PBE run on FeB [Pnma] finished: net magnetization = 0.6 μB per atom [observed: saturation moment per atom 0.56 μB (FeB type, bulk magnetic measurements)]
PBEsol run on MnCoSn [P63/mmc], (11-20) surface, 4.3 Å film finished: net magnetization = 1.4 μB per atom
LDA run on MnCoS2 [R-3m] finished: net magnetization = 1.1 μB per atom
PBEsol run on Fe5Ni2 [C2/m] finished: net magnetization = 1.8 μB per atom
PBEsol run on hcp Co(0001) slab, 9.9 Å slab finished: net magnetization = 1.6 μB per atom
PBE run on FePt2Hg [P4/mmm], (110) surface, 8.1 Å film finished: net magnetization = 0.9 μB per atom
HSE06 run on LaEuP2O8 [I-4m2] finished: net magnetization = 0.5 μB per atom
PBE run on FePS3 [C2/m], nanosheet, 2L finished: net magnetization = 0.8 μB per atom
PBEsol run on ZnO, (110) thin film, thickness ≈ 9 Å, Fe substituted for the outermost Zn finished: net magnetization = 0.7 μB per atom